First-principles data

When ZnHgTe2 [P-4m2, tetragonal] is calculated with DFT-PBEsol, the V/N is 31.2 Å³ per atom. When CaIn2 [P6_3/mmc, hexagonal] (-2.4% (0001) biaxial strain) is calculated with DFT (LDA), the V/N is 24.2 Å³ per atom. We ran DFT (r2SCAN) on Ge3Si [P-4m2, tetragonal] (-2% (100) biaxial strain) and found that its V/N is 21.4 Å³ per atom. We ran MACE-MPA-0 (machine-learned potential) on GaAlAs2 [R3m, rhombohedral] (-0.8% (0001) biaxial strain) and found that its V/N is 23.2 Å³ per atom. We ran DFT (r2SCAN) on CdZn3Se2Te2 [Pm, monoclinic] and found that its V/N is 26.9 Å³ per atom. When In2PSb [R3m, rhombohedral] is calculated with DFT-PBEsol, the V/N is 29.8 Å³ per atom. We ran DFT-PBE on EuPbTe2 [R-3m, rhombohedral] (-0.8% uniaxial deformation along [0001]) and found that its V/N is 35.5 Å³ per atom. When TiMo3N4 [P2/m, monoclinic] (+1.6% (001) biaxial strain) is calculated with SevenNet-l3i5 (machine-learned potential), the V/N is 10.3 Å³ per atom.